Calculated properties

PBEsol gives the (100) surface of LiAgSe in P2₁ (t_film = 4.1 Å) an E_surf of 0.40 J m-2.
rigid-ion Morse (force field) predicts that the (100) surface of GeSnO₄ in Cmmm (t_film = 6.5 Å) has an E_surf of 2.00 J m-2.
LDA predicts that the (100) surface of PdNiSi₂ in Pmn2₁ (t_film = 8.5 Å) (remark: doubtful: it includes the strain energy of another functional's geometry) has an E_surf of 2.04 J m-2.
SevenNet-0 (machine-learned potential) predicts that the (110) surface of beta1-NiZn in P4/mmm (t_film = 7.5 Å) has an E_surf of 1.41 J m-2.
LDA predicts that the (111) surface of Cs₂SnCl₆ in Fm-3m (t_film = 5.8 Å) has an E_surf of 0.12 J m-2.
LDA gives the (111) surface of Be₃Mn in Pm-3m (t_film = 11.2 Å) (remark: doubtful: it includes the strain energy of another functional's geometry) an E_surf of 2.79 J m-2.
PBE gives the (100) surface of HfZrNbN3 in P21/m (5.6 Å film) an E_surf of 2.40 J m-2.
LDA predicts that the (100) surface of PtNiGe₂ in Pmn2₁ (t_film = 7.1 Å) has an E_surf of 1.64 J m-2.
r2SCAN gives the (100) surface of Sc₃GaN₄ in I4/mmm (t_film = 4.5 Å) an E_surf of 1.12 J m-2.
PBEsol predicts that the (11-20) surface of delafossite YCuO₂ in R-3m (t_film = 7.0 Å) has an E_surf of 1.01 J m-2.
PBEsol gives the (100) surface of CoPdGeSi in P2₁ (t_film = 14.1 Å) an E_surf of 1.04 J m-2.
PBE gives the (010) surface of RhCo₂ in Immm (t_film = 3.6 Å) an E_surf of 2.20 J m-2.
PET-OMat-S (machine-learned potential) gives the (010) surface of FeNiB in Ima2 (t_film = 5.0 Å) an E_surf of 2.83 J m-2.
PBEsol gives the (11-20) surface of Fe2AsI in P-6m2 (5.6 Å film) an E_surf of 0.52 J m-2.
PBE gives the (100) surface of Sr₄PdPb in Pmn2₁ (t_film = 5.3 Å) an E_surf of 0.32 J m-2.
PBE predicts that the (001) surface of rock-salt NiH (t_film = 5.6 Å) has an E_surf of 1.26 J m-2.